Q: What does PET-OMAD-S (machine-learned potential) give for NbSiC2 (No. 115)?
A: The compression modulus is 200 GPa.

Q: What does DFT (PBEsol) give for ordered NaI0.25Br0.75 (No. 221)?
A: The compression modulus is 20 GPa.